Computed values

Q: What does DFT-PBEsol give for orthorhombic Ni2PdPtMn4 (space group Cmmm, No. 65) (external pressure of 10 GPa)?
A: The volume is 11.4 Å³/atom.

Task: estimate the DFT-PBEsol result for monoclinic AlScY2N4 (space group C2/m, No. 12).
Answer: volume 12.1 Å³/atom

Task: estimate the HISS result for rhombohedral Mn6Te5S (space group R3, No. 146).
Answer: volume 24.1 Å³/atom

Task: estimate the PET-OMAD-S (machine-learned potential) result for tetragonal MoNb4Hf4 (space group I4/mmm, No. 139) (ε_[100] = +1.2%, uniaxial).
Answer: volume 18.9 Å³/atom